Computed values

Formula  Theory  d_min(C–W), adsorbate C to surface W [angstrom]  d_min(H–W), adsorbate H to surface W [angstrom]  Largest C-H bond length inside the adsorbate [angstrom]  Adsorbate C–C bond length [angstrom]
CH3CH_ads on tungsten (110)  rev-vdW-DF2  2.16  2.00  1.18  1.51